DFT results

| formula | system | functional | remark | E_ads per N atom vs. gas-phase NH3 − (3/2) H2, negative when exothermic [eV] |
|---|---|---|---|---|
| a layer of atomic N on the Sc-terminated ScSi(010) surface | axes c < a < b, 5.2 N atoms/nm² | rev-vdW-DF2 | this method missed its lab check on pure metals | -0.17 |
| Al-terminated NiAl(100) surface covered by a layer of N atoms | nitrogen coverage 10.6 nm⁻² | rev-vdW-DF2 | this method missed its lab check on pure metals; the clean slab may be magnetic | -0.65 |
| a layer of atomic N on the stepped Mo(321) surface | 5.4 N atoms/nm² | RPBE on rescaled rev-vdW-DF2 geometries | the same calculation in rev-vdW-DF2 missed its lab check on pure metals | -0.58 |